Simulation summary

DFT-LDA predicts that Mg₃Al₂N₄ in C2/c, monoclinic (+3% biaxial strain in the (100) plane, other dimensions held) has a theoretical band gap of 2.4 eV.